formula	symmetry	case	method	volume per atom [Å^3/atom]
NaLiClBr	R3m	at 1 GPa	LAK	21
BiSeBr	Pnma	+0.8% uniaxial strain along [100]	PET-OMat-S+D3(BJ) (machine-learned potential)	29
SrAl2ZrO6	#44	-0.8% (001) biaxial strain	GGA-PBE	11
TaSiC2	#186	-	GGA-PBE	12
SnMgS2	#99	pressurized to 2 GPa	rev-vdW-DF2	23
Ta2NbVO10	Pm	at 3 GPa	r²SCAN	13
Pt4GeV	P-6m2	-2.4% biaxial strain in the (0001) plane	r²SCAN	15
InAlPAs	#25	-	GGA-PBEsol	24